According to harmonic transition-state theory on RPBE//rev-vdW-DF2, the reaction Cu(hfac)(cod)* + O* → Cu(cyclo[CH2CH2CHCHCH2CHCHCH])(hfac)* + OH* on Cu(111) (cod: 1,5-cyclooctadiene, hfac: hexafluoroacetylacetonate) (remark: a lower minimum lies just before the saddle) has a common logarithm of the rate constant of the forward reaction in s⁻¹ per site, at 200 °C and unit coverages of 1.3, a common logarithm of the rate constant of the forward reaction in s⁻¹ per site, at 300 °C and unit coverages of 3.3 and a common logarithm of the rate constant of the forward reaction in s⁻¹ per site, at 400 °C and unit coverages of 4.8.
At the DD-r2SCAN level, a pair made of Ca on the Al site and H in an interstitial position in 2H-aluminium nitride (spin magnetic moments of 1 and 0 μB in charge states -1 and -2, respectively) (remark: one charge is never the lowest (negative U); the pair isn't bound at some charges; such values missed their lab check) shows an Eem^vert (e⁻ capture, initial q = -1) of 1.86 eV, a vertical electron photoionization energy of the defect in charge state -2 of 4.55 eV, a vertical emission energy for radiative hole capture at charge state -2 of 2.10 eV and a vertical optical transition energy for hole ionization at q = -1 of 4.79 eV.
According to rev-vdW-DF2, the splitting of adsorbed Si₂H₆ into adsorbed SiH₃SiH₂ and one hydrogen adatom on Si-terminated NiSi₂(111) with silicon predeposited at an areal density of 15.6 atoms/nm² (slab area 1.15 × 10⁻¹⁴ cm² per cell) (remark: this method missed its lab check on clean surfaces' barriers) has an activation energy (Ea) relative to the adsorbed reactant state of 0.71 eV and a saddle-point energy with respect to the gaseous reactant of 0.39 eV.
According to DD-r2SCAN, a pair made of As on the Si site and S on the C site in 4H-carborundum (lowest-energy configuration for each charge state) (remark: the pair may not be bound; not checked against measurements) has an E(2+/+) - E_VBM of 1.59 eV, a pressure coefficient of the energy separation from the VBM up to the (+2/+1) level of 8 meV/GPa and a ∂(E_CBM − ε(+2/+1))/∂P of -5 meV/GPa.
According to r2SCAN molecular dynamics, the recoil ejection of HfF2 from the surface of F-exchanged hydroxylated monoclinic HfO₂(1̄11) slab with 2.3 terminal and 2.3 bridging OH nm⁻² and 3.1 F nm⁻² in place of OH (outward-normal kick to the whole HfF₂ group incl. shared ligands, 5 Hf-O and 1 F-Hf bonds to the surface, Hf 1.85 Å below the highest atom, 1.31 nm² cell, 0 K, one trajectory, 17.37 eV recoil, departing fragment = kicked atoms plus ligands that stayed on them, minus any that broke away) (remark: may be off, as the trajectory didn't conserve energy well) has a force opposing the fragment's departure at 13.3 fs of 5.48 eV/Å, a force opposing the fragment's departure at 28.3 fs of 5.82 eV/Å, a force opposing the fragment's departure at 43.3 fs of 5.40 eV/Å, a force opposing the fragment's departure at 61.3 fs of 6.79 eV/Å, a force opposing the fragment's departure at 85.3 fs of 5.46 eV/Å and a force opposing the fragment's departure at 116.8 fs of 3.82 eV/Å.
According to PBEsol, diffusion of the W self-interstitial along the coincidence interface of tetragonal WSi2(110) with Ta-terminated WC-type TaN(0001) (commensurate 4:9 interface supercell, rotated 0.2°, TaN strained 3.1%/2.3%) (remark: the same calculation in r2SCAN missed its lab check; an idealized interface; may depend on the cell's width; the defect's lowest form includes an antisite, and might come apart) has a segregation energy referenced to the identical defect in bulk WSi₂ (negative values favor segregation) of -4.54 eV.
At the PBEsol level, the band of the O-H stretch of hydrogen-bonded OH bonded to three Al (the 3rd highest in wavenumber of 3 such; one mode per cell) at the reacting site after the step O-H* + SiMe3(NMe2) → O-SiMe3* + HNMe2 on hydroxylated alpha-Al₂O₃ (11̄02) carrying 4.1 × 10¹⁴ terminal and 4.1 × 10¹⁴ bridging OH per cm² (computational cell 1.2 nm² in area) (remark: not checked against measurements; the product may have lower forms; rough, from few k-points) shows a sum of the two in-plane components of the infrared intensity per cell of 2000 km/mol.
According to PBEsol on r2SCAN geometries, the O recoil in disilicon dinitride oxide (Si2N2O-type structure (a > b > c), 2 Si neighbours, 200 atoms, 0 K, knock-on launched ≈3° from [010], 74° off the nearest bonded-neighbour direction, 1.6 Å impact parameter with the Si atom 0.4 Å ahead, single 18.8 eV recoil) (remark: not checked against measurements) has a stored energy E_stored of the displacement damage after structural relaxation of 7.78 eV.
At the HSE06 level, O on the F site in rutile magnesium difluoride (space group P4₂/mnm, tetragonal) shows a distance between O and its nearest neighbor F in the +3 charge state of 1.37 Å and an oxygen displacement from the lattice site in the +3 charge state of 1.71 Å.
At the PBEsol on rescaled r2SCAN geometries level, helium trapped by the oxygen vacancy in tetragonal iridium(IV) oxide (space group P4₂/mnm, tetragonal) (5 O and 2 Ir around the helium atom) (remark: not checked against measurements) shows a binding energy of interstitial helium to the vacancy excluding ZPE (positive for attraction) of 0.16 eV and a zero-point-corrected vacancy binding energy E_bind of interstitial He (ZPE from r2SCAN, positive when binding is favorable) of 0.17 eV.
According to rev-vdW-DF2, BH3 adsorbed on Ir(111) precovered with 3.1 acac per nm² (1.61 nm² cell, acac: acetylacetonate) (remark: an adsorbed state may be short-lived; the layer has a lower arrangement that the search missed; the search may have missed a lower arrangement of the layer) has an adsorbate net charge from Bader charge analysis of -0.04 e, a ΔΦ_ads of 0.09 eV and a maximum harmonic vibrational wavenumber of the adsorbate of 1912 cm^-1.
According to r2SCAN, a self-supporting film (orientation (100), thickness 3.15 nm) of cubic platinum dialuminide (space group Fm3̄m, cubic) (conduction along [001] at 300 K, 21 layers of atoms, each face ending in aluminum) (remark: not checked against measurements) has a ballistic conductance per unit width at E − EF = -0.2 eV of 33.9 G₀/nm, a ballistic conductance per unit width at E − EF = -0.1 eV of 33.3 G₀/nm, a ballistic conductance per unit width at E − EF = +0.1 eV of 32.5 G₀/nm and a ballistic conductance per unit width at E − EF = +0.2 eV of 31.6 G₀/nm.